Q: What does DFT (r2SCAN) give for tetragonal HfZr5Ru4 (P4/mmm)?
A: The Hf 5d PDOS at E_F (states/eV/Hf atom) is 0.75, the Zr 4d PDOS at E_F (states/eV/Zr atom) is 0.39 and the Ru 4d PDOS at E_F (states/eV/Ru atom) is 0.21.

Q: What does r2SCAN+rVV10 give for triclinic CuSc6Br10 (P-1)?
A: The Cu 3d PDOS at E_F (states/eV/Cu atom) is 0.39, the Sc 3d PDOS at E_F (states/eV/Sc atom) is 1.01 and the Br 4p PDOS at E_F (states/eV/Br atom) is 0.026.

Q: What does DFT (r2SCAN) give for trigonal Cu2Zn3 (P-3m1)?
A: The Cu 3d PDOS at E_F (states/eV/Cu atom) is 0.070 and the Zn 3d PDOS at E_F (states/eV/Zn atom) is 0.008.

Task: estimate the DFT (r2SCAN) result for hexagonal Hf2Fe3Sn (P63/mmc).
Answer: Hf 5d PDOS at E_F (states/eV/Hf atom) 0.63, Fe 3d PDOS at E_F (states/eV/Fe atom) 0.41, Sn 5s PDOS at E_F (states/eV/Sn atom) 0.013 and Sn 5p PDOS at E_F (states/eV/Sn atom) 0.11

Task: estimate the DFT (r2SCAN) result for tetragonal Ta2RuSi2 (P4/mbm).
Answer: Ta 5d PDOS at E_F (states/eV/Ta atom) 0.29, Ru 4d PDOS at E_F (states/eV/Ru atom) 0.089 and Si 3p PDOS at E_F (states/eV/Si atom) 0.016

Q: What does DFT (r2SCAN) give for orthorhombic Cu2PtSi (Immm)?
A: The Cu 3d PDOS at E_F (states/eV/Cu atom) is 0.097, the Pt 5d PDOS at E_F (states/eV/Pt atom) is 0.16 and the Si 3p PDOS at E_F (states/eV/Si atom) is 0.31.

Q: What does DFT (r2SCAN) give for YScIr2 (Cmmm)?
A: The Y 4d PDOS at E_F (states/eV/Y atom) is 0.11, the Sc 3d PDOS at E_F (states/eV/Sc atom) is 0.13 and the Ir 5d PDOS at E_F (states/eV/Ir atom) is 0.38.

Q: What does DFT (r2SCAN) give for monoclinic La4Pt5Au2 (P2/m)?
A: The La 5d PDOS at E_F (states/eV/La atom) is 0.47, the La 4f PDOS at E_F (states/eV/La atom) is 0.053, the Pt 5d PDOS at E_F (states/eV/Pt atom) is 0.22 and the Au 5d PDOS at E_F (states/eV/Au atom) is 0.058.